Calculated properties

[HSE06 on r2SCAN geometries] amorphous form of InGaZnO4, O atom (bonded to 2 Ga and 2 Zn; 3.98 Å from the defect) at an O vacancy (charge 0; the missing O was bonded to 2 In, 1 Ga and 1 Zn; nearest metals In at 1.9 Å, Zn at 2.0 Å, Ga at 2.0 Å, In at 2.1 Å and Zn at 3.3 Å) (remark: such values missed their lab check; a learned potential made the glass; the sign means little, as η is near 1): ¹⁷O quadrupolar coupling constant C_Q = -2.97 MHz